Simulation summary

gas-phase reaction AlCl2(OiPr) → AlCl2 + OiPr by PBE0-D3(BJ) (remark: not checked against measurements) -> BDE at 298 K 449.6 kJ/mol, ΔS of reaction at T = 298 K and p = 1 bar 183 J/(mol K)
isolated neutral Rh–W atom pair, energetically most favorable electronic state identified by scalar-relativistic r2SCAN -> energy of the HOMO with the atoms 0.9 Å apart -4.19 eV, energy of the HOMO with the atoms 1 Å apart -4.46 eV, energy of the HOMO with the atoms 1.1 Å apart -4.08 eV, energy of the HOMO with the atoms 1.2 Å apart -3.83 eV, energy of the HOMO with the atoms 1.3 Å apart -3.85 eV, energy of the HOMO with the atoms 1.4 Å apart -3.87 eV
an isolated pair of neutral Mo and Hf atoms, lowest electronic state found, relative to the separate atoms by scalar-relativistic Hartree-Fock (remark: not checked against measurements) -> energy relative to the separated atoms at R = 0.35 Å 10134.5 eV, energy relative to the separated atoms at R = 0.4 Å 6944.1 eV, energy relative to the separated atoms at R = 0.45 Å 4867.0 eV, energy relative to the separated atoms at R = 0.5 Å 3421.3 eV, energy relative to the separated atoms at R = 0.6 Å 1790.5 eV, energy relative to the separated atoms at R = 0.7 Å 1015.8 eV
GaN (F4̄3m), Cd_Ga at the (111) intrinsic stacking fault, charge state -1 by r²SCAN -> cadmium Bader net charge at the nearest site to the fault plane 1.00 e, distance between cadmium and its closest atom, for Cd on the site nearest the fault plane 2.173 angstrom, Q_Bader(Cd), far from the fault 0.99 e, Cd nearest-neighbour distance far from the fault plane 2.172 angstrom
InGaZnO₄ in a low-density amorphous state at 5.53 g/cm³, O atom (bonded to 1 In, 1 Ga and 2 Zn; 3.21 Å from the defect) at an O vacancy holding one H (charge +1; as H on metal; the missing O was bonded to 2 In and 1 Ga; nearest metals In at 2.0 Å, In at 2.2 Å, Ga at 2.9 Å, Ga at 3.1 Å and Zn at 3.2 Å) by LAK on r2SCAN geometries (remark: such values missed their lab check; a learned potential made the glass) -> ¹⁷O C_Q -2.47 MHz
clean Cu(111), reaction [C4H9O3P]H* + MoCl5 → [C4H9O3P]MoCl4* + HCl at a full inhibitor layer of butylphosphonic acid (bound by BuPO3H2 → PC4H10O3* + ½ H2; 5.4 per nm²), lateral cell area 1.48 nm², under 10 Pa of gas by transition-state theory on optB88-vdW//r2SCAN+rVV10 (remark: not checked against measurements; from a constrained structure, not a true saddle; the adsorbed precursor is ionized, so this holds only at about one per cell; with estimated vibrations) -> Arrhenius activation energy of the reaction from the adsorbed state at 400 °C 3.74 eV, log10 k_fwd (k_fwd in s⁻¹, adsorbed reactant) at 400 °C -15.2
amorphous oxide of In and Zn in the atomic ratio 1:1, O atom (bonded to 3 In and 1 Zn at 2.03 to 2.27 Å), quenched sample no. 1, free of defects by r2SCAN with semicore states (remark: such values missed their lab check; a learned potential made the glass) -> ¹⁷O C_Q -2.11 MHz
Ga₂O₃ with an amorphous structure, O atom (bonded to 3 Ga; 3.39 Å from the defect) at interstitial H (charge +1; as a hydroxyl; nearest metals Ga at 2.4 Å, Ga at 2.5 Å, Ga at 2.6 Å, Ga at 2.7 Å and Ga at 3.2 Å) by LAK on r2SCAN geometries (remark: such values missed their lab check; a learned potential made the glass) -> ¹⁷O C_Q 4.23 MHz